Formula & Space group & Method & Volume [Å³/atom] \\
\hline
CaLa2Ru & R-3m & PET-OMat-S (machine-learned potential) & 35.9 \\
NaLiMgTe2 & I-4m2 & SCAN+rVV10 & 28.6 \\